Calculated properties

Ge2Si5Sn (Cm) was studied in PET-OMAD-S (machine-learned potential), where its mixing energy relative to Sn3Si5 and Ge3Si5 in the Cm structure equals 15.24 meV/atom.